{"formula": "Sb4CuNiC2S4", "sg": "Cm", "xc": "GGA-PBEsol", "electronic density of states near the Fermi level (within about 0.4 eV) [states/eV per atom]": 0.446, "energy of mixing ΔE_mix (reference states: Sb2CuCS2 and Sb2NiCS2, both in space group P3m1) [meV/atom]": 1.358}
{"formula": "Ca3Cu4Ga4", "sg": "I-43m", "case": "Cu-site Zn, substitution level 1/16", "xc": "r²SCAN+SOC", "electronic density of states near the Fermi level (within about 0.4 eV) [states/eV per atom]": 0.406}